DFT results

compound, system, functional, remark, result
a-HfO₂ with a surface OH coverage of 6.7 per nm², "reaction O-H* + HfCl4 → O-HfCl3* + HCl at a full inhibitor layer of imidazole (bound by imidazole + OH* → C3H3N2* + H2O; 3.3 per nm²), 1.19 nm² supercell, gas pressure 10 Pa", transition-state theory on rev-vdW-DF2//r2SCAN+rVV10, not checked against measurements; an unconfirmed saddle; one patch of a glass that a learned potential made; the separated products may be too high; with estimated vibrations, "log10 of the net rate per site in s⁻¹ at 150 °C, ignoring competing reactions -2.0; log10 of the net rate per site in s⁻¹ at 250 °C, ignoring competing reactions 0.9; log10 of the net rate per site in s⁻¹ at 350 °C, ignoring competing reactions 2.8"
bare Cu(111), "reaction Ru(PhEt)(Et-chd) → Ru(PhEt)* + Et-chd* (Ru(PhEt)(Et-chd) = (1-ethyl-1,4-cyclohexadiene)(ethylbenzene)ruthenium) at a full inhibitor layer of aniline (bound by aniline → C6H6N* + ½ H2; 5.4 per nm²), less one molecule per cell,, 1.48 nm² cell, gas at 10 Pa", transition-state theory on rev-vdW-DF2//r2SCAN+rVV10, "not checked against measurements; a surface atom is drawn up, over an unknown barrier; from a constrained structure, not a true saddle; the final products' energy is unknown; the inhibitors move aside, over an unknown barrier; with estimated vibrations", "log10 of the net rate per site in s⁻¹ at 150 °C, ignoring competing reactions -32.3; log10 of the net rate per site in s⁻¹ at 250 °C, ignoring competing reactions -26.0; log10 of the net rate per site in s⁻¹ at 350 °C, ignoring competing reactions -21.7"
2×1 reconstruction of the Si₀.₅Ge₀.₅ (100) surface terminated with one hydrogen per dimerized atom, "reaction Ge-H* + MoCl5 → Ge-MoCl4* + HCl, 1.22 nm² supercell, gas pressure 10 Pa", transition-state theory on HSE06-D3(BJ)//r2SCAN+rVV10, r2SCAN+rVV10 missed its lab check on sticking probabilities; one random arrangement of the alloy, "log10 of the net rate per site in s⁻¹ at 150 °C, ignoring competing reactions 4.2; log10 of the net rate per site in s⁻¹ at 250 °C, ignoring competing reactions 4.1; log10 of the net rate per site in s⁻¹ at 350 °C, ignoring competing reactions 3.9; log10 of the net rate per site in s⁻¹ at 450 °C, ignoring competing reactions 3.5"
bare platinum(111), "reaction Ru(acac)2(CO)2 → Ru(acac)(CO)2* + acac* (Ru(acac)2(CO)2 = bis(acetylacetonato)dicarbonylruthenium), 1.67 nm² supercell, gas pressure 10 Pa", transition-state theory on optB88-vdW//r2SCAN+rVV10, "r2SCAN+rVV10 missed its lab check on sticking probabilities; a higher saddle may lie on the way; its electronic state is in doubt; the adsorbed molecule has a nearly broken bond; the product can fall back, so it assumes a further step that takes 1 s; the saddle may be that of another motion; with estimated vibrations", "log10 of the net rate per site in s⁻¹ at 150 °C, ignoring competing reactions 0.4; log10 of the net rate per site in s⁻¹ at 250 °C, ignoring competing reactions 0.1; log10 of the net rate per site in s⁻¹ at 350 °C, ignoring competing reactions 0.0; log10 of the net rate per site in s⁻¹ at 450 °C, ignoring competing reactions -1.1"
a-Si₃N₄ with 4.3 NH₂/nm² and 4.3 NH/nm², "reaction [C2H4S2]H* + Ru(EtCp)2 → [C2H4S2]Ru(EtCp)* + EtCpH (Ru(EtCp)2 = bis(ethylcyclopentadienyl)ruthenium) at a full inhibitor layer of 1,2-ethanedithiol (bound by ethanedithiol + NH2* → C2H5S2* + NH3; 3.4 per nm²), 1.16 nm² supercell, gas pressure 10 Pa", transition-state theory on ωB97M-V//r2SCAN+rVV10, not checked against measurements; crowded by its periodic images; its edge-sharing tetrahedra may be unusually reactive; one patch of a glass that a learned potential made; the reference layer relaxed to a lower form; the slab has a lower form; with estimated vibrations, "log10 of the net rate per site in s⁻¹ at 150 °C, ignoring competing reactions -16.1; log10 of the net rate per site in s⁻¹ at 250 °C, ignoring competing reactions -13.1; log10 of the net rate per site in s⁻¹ at 350 °C, ignoring competing reactions -11.1"
bare tungsten(110), "reaction [C6H5N]H* + HfCl4 → [C6H5N]HfCl3* + HCl at a full inhibitor layer of aniline (bound by aniline → C6H6N* + ½ H2; 2.7 per nm²), less one molecule per cell,, 1.48 nm² supercell, gas pressure 10 Pa", transition-state theory on optB88-vdW//r2SCAN+rVV10, "not checked against measurements; from a constrained structure, not a true saddle; with estimated vibrations", "log10 of the net rate per site in s⁻¹ at 150 °C, ignoring competing reactions -0.7; log10 of the net rate per site in s⁻¹ at 250 °C, ignoring competing reactions 2.0; log10 of the net rate per site in s⁻¹ at 350 °C, ignoring competing reactions 3.6"
"Mo(110)-(2×1)-O (0.5 ML, threefold hollow sites)", "reaction Hf(NMe2)4 → HfC6H18N3* + C2H6N* (Hf(NMe2)4 = tetrakis(dimethylamido)hafnium) at a full inhibitor layer of aniline (bound by aniline → C6H6N* + ½ H2; 3.9 per nm²), 1.82 nm² supercell, gas pressure 10 Pa", transition-state theory on r2SCAN+rVV10, "not checked against measurements; from a constrained structure, not a true saddle; the final products' energy is unknown; the inhibitors move aside, over an unknown barrier; with estimated vibrations", "log10 of the net rate per site in s⁻¹ at 150 °C, ignoring competing reactions -49.3; log10 of the net rate per site in s⁻¹ at 250 °C, ignoring competing reactions -41.3; log10 of the net rate per site in s⁻¹ at 350 °C, ignoring competing reactions -35.8"
bare Ru(0001), "reaction Ru(acac)2(CO)2 → Ru(acac)2(CO)* + CO* (Ru(acac)2(CO)2 = bis(acetylacetonato)dicarbonylruthenium) at a full inhibitor layer of acetylacetone (enol) (bound by Hacac → C5H7O2* + ½ H2; 2.5 per nm²), 1.57 nm² cell, gas at 10 Pa", transition-state theory on rev-vdW-DF2//r2SCAN+rVV10, "not checked against measurements; a higher saddle may lie on the way; from a constrained structure, not a true saddle; other bonds change too; the product can fall back, so it assumes a further step that takes 1 s; with estimated vibrations", "log10 of the net rate per site in s⁻¹ at 150 °C, ignoring competing reactions -22.2; log10 of the net rate per site in s⁻¹ at 250 °C, ignoring competing reactions -21.0; log10 of the net rate per site in s⁻¹ at 350 °C, ignoring competing reactions -20.1"